DFT results

conversion of one adsorbed H2O2 to 2 adsorbed OH species on the iridium (111) surface precovered by CH2CHCH2 at an areal density of 2.9 per nm², 1.03 nm² surface supercell / harmonic transition-state theory on optB88-vdW//rev-vdW-DF2 (remark: the same calculation in rev-vdW-DF2 missed its lab check on clean surfaces' barriers; any barrier to entering the layer is left out) / decadic logarithm of the reactive sticking coefficient at 300 °C in the absence of blocking by the layer: 0.0